First-principles data

## Pb3(BO3)2 [P-1]
an independent-particle absorption spectrum (r2SCAN, shifted to HSE06's gap) results
calculated energy of the absorption threshold above the fundamental gap: 0.14 eV
Δn at 589 nm: 0.224
n(589 nm): 2.14

## Sc2(SeO3)2(SeO4) [P21/c], gap: own, wavelength: 266, thickness: 500
r2SCAN meta-GGA results
calculated energy of the absorption threshold above the fundamental gap: 0.09 eV
calculated Kane energy EP of the lowest direct interband transition: 0.03 eV
n(266 nm): 2.04
Δn at 266 nm: 0.226

## BaZnGaF7 [P2_1/c], gap: HSE06, wavelength: 589, thickness: 500
an independent-particle absorption spectrum (r2SCAN, shifted to HSE06's gap) results
calculated energy of the absorption threshold above the fundamental gap: 0.97 eV
n(589 nm): 1.51
Δn at 589 nm: 0.012

## DyAlCO [P6_3mc], gap: own, wavelength: 589, thickness: 500
an independent-particle absorption spectrum (r2SCAN, shifted to r2SCAN+rVV10's gap) results
remark: 4f levels left out
calculated energy of the absorption threshold above the fundamental gap: 0.83 eV
n(589 nm): 2.97
Δn at 589 nm: 0.386

## Sc2O3 [R-3c]
an independent-particle absorption spectrum (r2SCAN, shifted to HSE06's gap) results
calculated energy of the absorption threshold above the fundamental gap: 0.15 eV
Δn at 589 nm: 0.068
n(589 nm): 2.03
experimental value: Sc2O3 (Ia-3): refractive index 1.91

## Sb3AsTe6 [R3m]
an independent-particle absorption spectrum (r2SCAN+D4, shifted to HSE06's gap) results
calculated energy of the absorption threshold above the fundamental gap: 0.08 eV
Δn at 589 nm: 1.489
n(589 nm): 5.40

## K2LiNbSe4 [Fddd]
an independent-particle absorption spectrum (r2SCAN+rVV10, shifted to HSE06's gap) results
calculated energy of the absorption threshold above the fundamental gap: 0.16 eV
Δn at 589 nm: 0.156
n(589 nm): 2.45

## CuFeO3 [R-3], gap: HSE06, wavelength: 589, thickness: 200
an independent-particle absorption spectrum (r2SCAN+U, shifted to HSE06's gap) results
calculated energy of the absorption threshold above the fundamental gap: 0.09 eV
n(589 nm): 4.08
Δn at 589 nm: 0.307

## NaInS2 [R-3m]
an independent-particle absorption spectrum (r2SCAN, shifted to HSE06's gap) results
calculated energy of the absorption threshold above the fundamental gap: 0.83 eV
Δn at 589 nm: 0.112
n(589 nm): 2.44

## Cu2MgSiSeS3 [Pmn2_1]
an independent-particle absorption spectrum (r2SCAN+rVV10, shifted to HSE06's gap) results
calculated energy of the absorption threshold above the fundamental gap: 0.27 eV
Δn at 589 nm: 0.111
n(589 nm): 2.58

## In3GaO6 [R3]
an independent-particle absorption spectrum (r2SCAN+rVV10, shifted to HSE06's gap) results
calculated energy of the absorption threshold above the fundamental gap: 0.34 eV
Δn at 589 nm: 0.048
n(589 nm): 2.05

## tristrontium aluminate [I4/mmm], gap: HSE06, wavelength: 589, thickness: 500
an independent-particle absorption spectrum (r2SCAN, shifted to HSE06's gap) results
calculated energy of the absorption threshold above the fundamental gap: 0.98 eV
n(589 nm): 1.82
Δn at 589 nm: 0.026
experimental value: Sr3Al2O6 (phase not stated): refractive index 1.728 (at 589 nm)

## CuCdAlTe3 [Cc]
an independent-particle absorption spectrum (r2SCAN, shifted to HSE06's gap) results
calculated energy of the absorption threshold above the fundamental gap: 0.13 eV
Δn at 589 nm: 0.128
n(589 nm): 3.19

## CdIn2Se4 [I-42m]
an independent-particle absorption spectrum (r2SCAN, shifted to r2SCAN+rVV10's gap) results
calculated energy of the absorption threshold above the fundamental gap: 0.10 eV

## orthorhombic scandium molybdate
an independent-particle absorption spectrum (r2SCAN, shifted to HSE06's gap) results
calculated energy of the absorption threshold above the fundamental gap: 0.12 eV
Δn at 589 nm: 0.011
n(589 nm): 1.90

## Pb2Pa2O7 [Cmmm], gap: HSE06, wavelength: 589, thickness: 500
an independent-particle absorption spectrum (r2SCAN, shifted to HSE06's gap) results
calculated energy of the absorption threshold above the fundamental gap: 0.89 eV
n(589 nm): 2.35
Δn at 589 nm: 0.153

## Ba3Si2As4 [C2/c]
an independent-particle absorption spectrum (r2SCAN, shifted to HSE06's gap) results
calculated energy of the absorption threshold above the fundamental gap: 0.29 eV
Δn at 589 nm: 0.135
n(589 nm): 3.50

## sodium antimony disulfide [C2/m]
an independent-particle absorption spectrum (r2SCAN, shifted to HSE06's gap) results
calculated energy of the absorption threshold above the fundamental gap: 0.00 eV
Δn at 589 nm: 1.414

## Sc3AlO6 [R-3]
an independent-particle absorption spectrum (r2SCAN, shifted to HSE06's gap) results
calculated energy of the absorption threshold above the fundamental gap: 0.13 eV

## Y4Zr3O12 [P-1], gap: HSE06, wavelength: 589, thickness: 500
an independent-particle absorption spectrum (r2SCAN, shifted to HSE06's gap) results
calculated energy of the absorption threshold above the fundamental gap: 0.18 eV
n(589 nm): 2.02
Δn at 589 nm: 0.047

## Cu2BeGeTe4 [I-4]
an independent-particle absorption spectrum (r2SCAN, shifted to HSE06's gap) results
calculated energy of the absorption threshold above the fundamental gap: 0.40 eV
Δn at 589 nm: 0.159
n(589 nm): 2.99

## In3AlP4 [I-42m], gap: HSE06, wavelength: 589, thickness: 500
an independent-particle absorption spectrum (r2SCAN, shifted to HSE06's gap) results
calculated energy of the absorption threshold above the fundamental gap: 0.05 eV
n(589 nm): 3.27
Δn at 589 nm: 0.034

## CuHgInTe3 [Cm]
an independent-particle absorption spectrum (r2SCAN, shifted to HSE06's gap) results
calculated energy of the absorption threshold above the fundamental gap: 0.08 eV
Δn at 589 nm: 0.481
n(589 nm): 3.73

## calcium metagermanate wollastonite
an independent-particle absorption spectrum (r2SCAN, shifted to HSE06's gap) results
calculated energy of the absorption threshold above the fundamental gap: 0.24 eV
Δn at 589 nm: 0.045
n(589 nm): 1.70

## cubic pyrochlore yttrium pyrogermanate
an independent-particle absorption spectrum (r2SCAN, shifted to HSE06's gap) results
calculated energy of the absorption threshold above the fundamental gap: 0.41 eV
Δn at 589 nm: 0.000
n(589 nm): 1.98
experimental value: Y2Ge2O7 (P41212): refractive index 1.84

## iron(II) oxide [C2/c], gap: own, wavelength: 633, thickness: 200
r2SCAN+U results
calculated energy of the absorption threshold above the fundamental gap: 1.23 eV
calculated Kane energy EP of the lowest direct interband transition: 0.00 eV
n(633 nm): 2.32
Δn at 633 nm: 0.085
experimental value: FeO (wüstite, Fm-3m): refractive index 2.32 (at 589 nm)

## SrV2O5 [Pmmn], gap: own, wavelength: 633, thickness: 200
r2SCAN+U results
calculated energy of the absorption threshold above the fundamental gap: 0.09 eV
calculated Kane energy EP of the lowest direct interband transition: 0.00 eV
n(633 nm): 2.26
Δn at 633 nm: 0.142

## Ba2TiOF6 [Cc], gap: own, wavelength: 589, thickness: 500
an independent-particle absorption spectrum (r2SCAN, shifted to HSE06's gap) results
calculated energy of the absorption threshold above the fundamental gap: 0.09 eV
n(589 nm): 1.65
Δn at 589 nm: 0.147

## Y2Te4O11 [C2/c], gap: HSE06, wavelength: 589, thickness: 500
an independent-particle absorption spectrum (r2SCAN, shifted to HSE06's gap) results
calculated energy of the absorption threshold above the fundamental gap: 0.12 eV
n(589 nm): 2.11
Δn at 589 nm: 0.256

## Tl2SeBr4 [I4/mmm], gap: HSE06, wavelength: 589, thickness: 500
an independent-particle absorption spectrum (r2SCAN, shifted to HSE06's gap) results
calculated energy of the absorption threshold above the fundamental gap: 0.99 eV
n(589 nm): 2.39
Δn at 589 nm: 0.504

## MnPdTeO6 [P-31c], gap: HSE06, wavelength: 589, thickness: 200
an independent-particle absorption spectrum (r2SCAN+U, shifted to HSE06's gap) results
calculated energy of the absorption threshold above the fundamental gap: 0.03 eV
n(589 nm): 2.79
Δn at 589 nm: 0.310

## Ti2VO5 [C2/c], gap: HSE06, wavelength: 589, thickness: 30
an independent-particle absorption spectrum (r2SCAN+U, shifted to HSE06's gap) results
calculated energy of the absorption threshold above the fundamental gap: 0.11 eV
n(589 nm): 2.23
Δn at 589 nm: 0.707